DFT results

HSE06 predicts that the C_i defect in monoclinic Ga2O3 (lowest-energy configuration for each charge state) (remark: not checked against measurements) has a lowest eigenvalue of the elastic dipole tensor in charge state +4, with the Fermi level at the VBM (positive for lattice expansion) of 7.1 eV, a P_2 (principal elastic dipole components ordered P_1 ≤ P_2 ≤ P_3, positive = expansive), q = +4, E_F = E_VBM of 21.0 eV and a P_1 in the +4 charge state for E_F = E_v (elastic dipole principal values ordered P_1 ≥ P_2 ≥ P_3, positive for dilatation of the crystal) of 26.2 eV.
LAK on r2SCAN geometries gives an O atom (bonded to 4 In; 3.57 Å from the defect) at an O vacancy holding two H (charge +2; as one H on metal and a hydroxyl; the missing O was bonded to 4 In; nearest metals In at 2.0 Å, In at 2.3 Å, In at 2.4 Å, In at 3.0 Å and In at 3.7 Å) in In2O3 in the amorphous phase (remark: such values missed their lab check; a learned potential made the glass) a nuclear quadrupole coupling constant C_Q of ¹⁷O of 2.40 MHz.
HSE06 + Boltzmann transport with a constant mean free path gives tetragonal BeTa2 (space group I4/mcm) (r2SCAN-optimized geometry) (remark: not checked against measurements) an orbital MR (B ⊥ I, Bλ = 100 T nm, three-axis average) of 2.0 %, an orbital MR (B ⊥ I, Bλ = 1000 T nm, three-axis average) of 61 %, an orbital Δρ_∥/ρ_0 averaged over three axes at Bℓ = 100 T·nm of 0.83 % and an orbital Δρ_∥/ρ_0 averaged over three axes at Bℓ = 1000 T·nm of 16 %.
B3LYP-D4/C-PCM predicts that the second intermediate in the aqueous cleavage of the Si-O bond of Si(OH)2-O in the ring Si(OH)2O(Si(OH)2O)2 (a cluster model of strained SiO2) by HF with H3O⁺ (3 further explicit waters, etchant at 1 mol/L, its parts already together, associative path; at this point: adduct) has a Si–O_LG distance (LG: leaving group) of 2.048 angstrom, a d(Si–F) of the new bond of 1.668 angstrom and an angle of the new bond relative to the bond to the leaving group of 175 deg.
r2SCAN on rescaled PBEsol geometries predicts that a free-standing 0.2 nm thick (111) film of Co (space group Fm-3m) (1 atomic layer, 300 K, current along [1-21]) (remark: not checked against measurements) has a ballistic Landauer conductance per width of 5.78 G₀/nm, a conductance per unit cross-section in the ballistic limit of 2.21 ×10¹⁵ S/m², a specific ballistic conductance (G/A) divided by its bulk value of 1.74, an electrical conductivity normalized to the bulk value for the same constant relaxation time of 1.75 and a ratio of majority-spin to total ballistic conductance of 28 %.
r2SCAN+rVV10 predicts that ZrO2 (Pca2₁) doped with Ce at 6.25% of the cation sublattice (lattice-matched to the polar phase's (111) plane under -1% biaxial strain, own minimum-energy orientation, cation disorder from a single Zr30Ce2O64 SQS) has an ECN(Ce) of 6.7, a mean bond distance of Ce to its bonded neighbours of 2.261 angstrom, an ECN(Zr) of 6.8, a mean bond distance of Zr to its bonded neighbours of 2.143 angstrom, an ECN(O) of 3.4 and a mean bond distance of O to its bonded neighbours of 2.147 angstrom.
r2SCAN+rVV10 gives the band of the Si-O stretch of O bonded to Hf and Si (the higher in wavenumber of 2 such; one mode per cell) at the reacting site after the step O-H* + O-Hf(NEtMe)3* → (O)2Hf(NEtMe)2* + HNEtMe (earlier: Hf(NEtMe)4 binds at O-H and loses NEtMe as HNEtMe) on a-SiO2 with 4.1 surface OH sites per nm² (cell area 1.5 nm²) (remark: one small patch, and a learned potential made the glass; the product may have lower forms) a mean bond distance of the stretching bonds of 1.608 angstrom, a Cartesian interatomic force constant along the bond of 26.9 eV/Å² and a contribution of the assigned motion to the band of 50 %.
scalar-relativistic MP2 predicts that the Be + Sc system (two neutral atoms in free space) (lowest-energy spin-unrestricted solution found) (remark: unlike r2SCAN's) has a number of spin-up minus spin-down electrons with the atoms 1.6 Å apart of 1.
r2SCAN gives a free-standing 1.05 nm thick (110) film of RhAl (space group Pm-3m) (5 atomic layers, with 8 O atoms/nm² adsorbed in an ordered layer on the top face, 300 K, current along [001]) (remark: not checked against measurements) a ballistic Landauer conductance per unit width at μ − E_F = -0.2 eV of 8.70 G₀/nm, a ballistic Landauer conductance per unit width at μ − E_F = -0.1 eV of 9.02 G₀/nm, a ballistic Landauer conductance per unit width at μ − E_F = +0.1 eV of 8.18 G₀/nm and a ballistic Landauer conductance per unit width at μ − E_F = +0.2 eV of 8.33 G₀/nm.
LAK on r2SCAN geometries gives an O atom (bonded to 3 Ga; 3.78 Å from the defect) at an O vacancy holding one H (charge +1; as H on metal; the missing O was bonded to 3 Ga; nearest metals Ga at 1.8 Å, Ga at 2.0 Å, Ga at 2.0 Å, Zn at 3.2 Å and Ga at 3.4 Å) in amorphous Ga-Zn oxide (Ga:Zn = 5:1) (remark: such values missed their lab check; a learned potential made the glass; includes a lasting rearrangement of the glass) a nuclear quadrupole coupling constant C_Q of ¹⁷O of 5.09 MHz.
CCSD(T)//PBE0-D3(BJ) gives the gas-phase reaction ZnCl(OH) → ZnCl + OH (remark: not checked against measurements) a bond dissociation enthalpy, ΔH_298 of 416.7 kJ mol⁻¹.
CCSD(T)//ωB97X-D3(BJ) gives the gas-phase ion-pair formation e⁻ + AlCl2(NHMe) → AlCl(NHMe)⁺ + Cl⁻ + e⁻ (remark: not checked against measurements) a thermochemical threshold E_th(0 K) of 8.77 eV.